{"compound": "isolated slab with 6 metal-atom layers built from bulk P21/c HfO2 in the (110) orientation", "system": "bare surfaces", "method": "HSE06 on r2SCAN+rVV10 geometries", "remark": "this method missed its lab check; the k-mesh can miss a band edge", "depth of the bulk valence band maximum below the average of the two surface vacuum levels [eV]": 6.84}
{"compound": "gas-phase reaction Al(N(CH3)2)2I → AlH(N(CH3)2)I + CH3NCH2", "method": "RPBE//PBE0-D3(BJ)", "remark": "the same calculation in ωB97M-V missed its lab check on main-group barriers", "activation enthalpy at 298 K (one step) [kJ/mol]": 150.2}